Within rMS-RPBEl, TaMoW3 (space group No. 107) is found to have a D(E) averaged from about 0.2 eV below to about 0.2 eV above EF of 0.329 states/eV per atom.
CaP (space group C2/m) was studied in r2SCAN meta-GGA, where its D(E) averaged from about 0.2 eV below to about 0.2 eV above EF equals 0.085 states/eV per atom.
Ba2Hg3Ga (space group No. 25) (constrained to the Ba2Ag3Ga lattice) was studied in HSE06 hybrid DFT (remark: doubtful), where its D(E) averaged from about 0.2 eV below to about 0.2 eV above EF equals 0.625 states/eV per atom.
Within HSE06 hybrid DFT, TiSi (space group No. 63) is found to have a D(E) averaged from about 0.2 eV below to about 0.2 eV above EF of 0.224 states/eV per atom and a ⟨vF⟩ of 4.486 10⁵ m/s.
Within HSE06 hybrid DFT, MoV2S6 (space group R-3) is found to have a D(E) averaged from about 0.2 eV below to about 0.2 eV above EF of 0.448 states/eV per atom.
Within r2SCAN+rVV10, TaPd2In (space group No. 123) is found to have a D(E) averaged from about 0.2 eV below to about 0.2 eV above EF of 0.631 states/eV per atom and a ⟨vF⟩ of 5.111 10⁵ m/s.
Within SG4, TiSnS2Se2 (space group No. 164) (at 6 GPa) is found to have a D(E) averaged from about 0.2 eV below to about 0.2 eV above EF of 0.189 states/eV per atom.
AlZrTa (space group No. 67) was studied in HSE06 hybrid DFT, where its D(E) averaged from about 0.2 eV below to about 0.2 eV above EF equals 0.920 states/eV per atom.
Heusler MnCo2Si (+1.5% (110) biaxial strain) was studied in WC, where its D(E) averaged from about 0.2 eV below to about 0.2 eV above EF equals 0.316 states/eV per atom, its ⟨vF⟩ equals 4.959 10⁵ m/s, its spin polarization around the Fermi energy equals 99.42 % and its largest atomic spin magnetic moment equals 2.900 Bohr magnetons. Experiment gives unstrained MnCo2Si (L21, Fm-3m) an ordered moment of 3.6 μB (for Mn).
HfZrZn (space group No. 194) (constrained to the HfZrAl lattice) was studied in HSE06 hybrid DFT, where its D(E) averaged from about 0.2 eV below to about 0.2 eV above EF equals 1.064 states/eV per atom.
Within N12, B5N4Sb (space group No. 44) is found to have a D(E) averaged from about 0.2 eV below to about 0.2 eV above EF of 0.173 states/eV per atom.
Within OFR2, NiCo2Si2 (space group No. 156) (constrained to the NiCo2Ge2 lattice) is found to have a D(E) averaged from about 0.2 eV below to about 0.2 eV above EF of 0.843 states/eV per atom.
Within LDA (VWN), Ti2IrNi3 (space group No. 166) is found to have a D(E) averaged from about 0.2 eV below to about 0.2 eV above EF of 1.266 states/eV per atom.
MgNi (space group No. 166) was studied in r2SCAN meta-GGA, where its D(E) averaged from about 0.2 eV below to about 0.2 eV above EF equals 0.727 states/eV per atom, its isotropically averaged Drude plasma energy equals 4.739 eV, its intraband plasma frequency ωp (E ∥ ab) equals 4.625 eV, its c-axis Drude plasma frequency equals 4.960 eV, its directionally averaged resistivity–mean free path product equals 9.217 10⁻¹⁶ Ω m² and its in-plane ρ0 × λ (⊥ c) equals 9.277 10⁻¹⁶ Ω m².
Rh4NiAu (space group No. 123) was studied in HSE06 hybrid DFT, where its D(E) averaged from about 0.2 eV below to about 0.2 eV above EF equals 0.961 states/eV per atom.
Within r2SCAN meta-GGA, Ag4Zn2Al (space group No. 65) (remark: doubtful) is found to have a D(E) averaged from about 0.2 eV below to about 0.2 eV above EF of 0.319 states/eV per atom.
Within DFT-LDA, TaRh2In (space group No. 225) is found to have a D(E) averaged from about 0.2 eV below to about 0.2 eV above EF of 1.081 states/eV per atom and a ⟨vF⟩ of 2.333 10⁵ m/s.
Within HSEsol, Ta2W7 (space group No. 164) is found to have a D(E) averaged from about 0.2 eV below to about 0.2 eV above EF of 0.281 states/eV per atom.
Zr3MoPt2Si3 (space group Amm2) was studied in HSEsol, where its D(E) averaged from about 0.2 eV below to about 0.2 eV above EF equals 0.113 states/eV per atom.
Within r2SCAN+rVV10, Bi2N (space group No. 141) is found to have a D(E) averaged from about 0.2 eV below to about 0.2 eV above EF of 0.344 states/eV per atom.
Pb2AsI (space group R3m) was studied in vdW-DF3-opt1, where its D(E) averaged from about 0.2 eV below to about 0.2 eV above EF equals 0.058 states/eV per atom.
TaGe2 (space group No. 70) was studied in HSE06 hybrid DFT, where its D(E) averaged from about 0.2 eV below to about 0.2 eV above EF equals 0.239 states/eV per atom.
CaAl2GaSi (space group I4mm) (on the lattice of BaAl2GaSi) was studied in LDA (VWN), where its D(E) averaged from about 0.2 eV below to about 0.2 eV above EF equals 0.416 states/eV per atom.
TaNb3Ni2 (space group Fmm2) (on the lattice of TaW3Ni2) was studied in DFT-LDA, where its D(E) averaged from about 0.2 eV below to about 0.2 eV above EF equals 1.119 states/eV per atom.